interstitial H in non-crystalline Ga-Zn oxide of metal ratio Ga:Zn = 1:5, simulation cell of 150 atoms, sample ID 4
functional: r2SCAN + transition-state theory
remark: a learned potential made the glass; not checked against measurements
hydrogen/deuterium diffusion coefficient ratio, DH/DD, at 200 °C: 1.0